Calculated properties

Task: estimate the OFR2 result for Ba3TiO5 (P-43m) (remark: doubtful).
Answer: hole mass (harmonic mean over directions) 1.131 m_e

Task: estimate the hybrid DFT (HSE06) result for Rb2Ge2Se5 (P2_1/c) (on the lattice of K2Ge2Se5).
Answer: mean electron mass 0.39 electron masses

Task: estimate the r²SCAN+rVV10 result for InMgN (P4/nmm).
Answer: calculated band gap 0.00 eV

Task: estimate the hybrid DFT (HSE06) result for NbTiC (P-3m1) (P-3m1 order with 25% unlike pairs) (remark: doubtful: it includes the strain energy of another functional's geometry).
Answer: energy relative to the P-3m1 order with 12% unlike pairs 27.48 meV/atom

Task: estimate the DFT (PBEsol) result for ZnMg2Ge2O7 (P-42_1m).
Answer: volume 12.5 Å³ per atom

Q: What does MACE-MPA-0 (machine-learned potential) give for Pt5Cr (P4/mmm)?
A: The shear modulus (Hill average) is 70.20 GPa, the Young's modulus (Hill average) is 191.4 GPa, the elastic constant C11 is 352.2 GPa, the elastic constant C12 is 142.4 GPa, the elastic constant C13 is 197.5 GPa and the elastic constant C33 is 318.2 GPa.

Q: What does DFT (PBEsol) give for Ga4InP3Sb2 (Imm2)?
A: The volume is 24.3 Å³ per atom.

Task: estimate the DFT (r2SCAN) result for InTlS (C2/m).
Answer: energy of formation -0.43 eV per atom

Q: What does DFT (r2SCAN) give for beryllium diphosphide (P2_1/c) (at 5 GPa) (remark: doubtful)?
A: The mean electron mass is 0.42 electron masses.

Q: What does LAK give for AgPd3Nb2 (P4mm) (remark: doubtful: it includes the strain energy of another functional's geometry)?
A: The energy of formation is -0.05 eV per atom.

Task: estimate the DFT (PBEsol) result for EuPdGe3 (I4mm) (remark: doubtful: the average over energy may be far from the value at the Fermi level itself, and can even change the other way).
Answer: density of states within about 0.2 eV of the Fermi level 0.791 states/eV per atom and spin polarisation near the Fermi level 57.41 %

Q: What does DFT (r2SCAN) give for Tl3Bi (P63/mmc)?
A: The density of states within about 0.2 eV of the Fermi level is 0.400 states/eV per atom.

Q: What does DFT (PBEsol) give for WNbNaO6 (P-42_1m) (remark: doubtful)?
A: The mean electron mass is 0.85 electron masses.

Q: What does DFT (r2SCAN) give for SnS3 (P4/nmm)?
A: The bulk modulus is 42 GPa.

Task: estimate the PET-OMat-S (machine-learned potential) result for Fe2RuSr3O9 (P-3m1) (-1% biaxial strain in the (11-20) plane).
Answer: energy relative to the unstrained cell 1.943 meV/atom and mean in-plane stress, positive in tension -2.566 GPa

Q: What does MACE-MPA-0 (machine-learned potential) give for Mo4Ta3Nb2 (P-3m1)?
A: The elastic constant C44 is 109.6 GPa, the Poisson's ratio (Hill average) is 0.363, the longitudinal speed of sound in a polycrystal is 5.448 km/s, the transverse speed of sound in a polycrystal is 2.525 km/s and the elastic Debye temperature is 329.5 K.

Q: What does DFT (PBEsol) give for AuPdV2 (P4/mmm)?
A: The volume is 14.2 Å³ per atom.

Task: estimate the PET-OMAD-S (machine-learned potential) result for GaVO4 (Pnc2).
Answer: lowest optical phonon at the zone centre (negative if imaginary) 135.3 cm⁻¹

Q: What does DFT (PBEsol) give for Pb2Si5C (P3m1)?
A: The density of states within about 0.2 eV of the Fermi level is 0.331 states/eV per atom.

Q: What does hybrid DFT (HSE06) give for GaRuMn2N (P4/mmm)?
A: The calculated band gap is 0.00 eV.

Q: What does DFT (PBEsol) give for Lu8O8H7F (R3m) (at 15 GPa)?
A: The hole mass (harmonic mean over directions) is 1.178 m_e.

Task: estimate the LAK result for Cu4La4O4SSe3 (P4mm) (+1.6% uniaxial strain along [110]).
Answer: calculated smallest direct gap 1.975 eV

Q: What does HSE06+D3 give for C20H16Br2 (P-1) (-0.75% biaxial strain in the (001) plane)?
A: The calculated band gap is 4.23 eV.

Task: estimate the hybrid DFT (HSE06) result for Ga2NbTa2 (P4/mbm).
Answer: volume 16.5 Å³ per atom

Task: estimate the r²SCAN-L result for V3Ta5 (P4/mmm).
Answer: reflectance at 589 nm 46.08 %, refractive index at 589 nm 3.160, extinction coefficient at 589 nm 2.477, refractive index at 193 nm 1.209 and extinction coefficient at 193 nm 2.781

Task: estimate the PET-OMAD-S (machine-learned potential) result for AlGa5Sb3As3 (P3m1).
Answer: elastic constant C44 27.13 GPa, Poisson's ratio (Hill average) 0.268, Vickers hardness (empirical estimate) 4.484 GPa, longitudinal speed of sound in a polycrystal 4.244 km/s, transverse speed of sound in a polycrystal 2.389 km/s and elastic Debye temperature 268.2 K

Q: What does PET-OMat-S (machine-learned potential) give for Al4AgCuNi6 (I4/mmm)?
A: The energy of formation is -0.40 eV per atom.

Q: What does DFT (r2SCAN) give for CuScGe (P6_3/mmc)?
A: The volume is 16.5 Å³ per atom.

Q: What does DFT (PBEsol) give for anti-Ruddlesden–Popper Bi2Ca4O?
A: The calculated smallest direct gap is 1.034 eV.

Task: estimate the DFT (r2SCAN) result for NbLu2LaO7 (Cmcm).
Answer: lattice constant a 10.51 Å, lattice constant b 7.393 Å, lattice constant c 7.518 Å, density 7.890 g/cm³ and mean distance to the nearest neighbour 2.083 Å

Q: What does r²SCAN+rVV10 give for Ge2BiSc3Te8 (Pm) (+1% uniaxial strain along [010])?
A: The calculated band gap is 0.00 eV.

Task: estimate the MACE-MPA-0 (machine-learned potential) result for NbBiPb2O6 (C2/m).
Answer: energy of formation -1.79 eV per atom